Computed values

formula	symmetry	system	method	remark	result
CsNaPdH2	I4mm	+0.75% biaxial strain in the (001) plane	r²SCAN	without LO-TO splitting	top optical phonon 1758 cm-1
Au5In	No. 189	-	r²SCAN	-	elastic constant C33 164.0 GPa; elastic constant C44 18.23 GPa; Poisson's ratio (Hill average) 0.439; longitudinal speed of sound in a polycrystal 3.087 km/s; transverse speed of sound in a polycrystal 1.015 km/s; elastic Debye temperature 131.1 K